hexagonal Sc2ZrAl6 (space group P6/mmm) | r2SCAN meta-GGA | electron-phonon resistivity at 300 K 14.4 μΩ-cm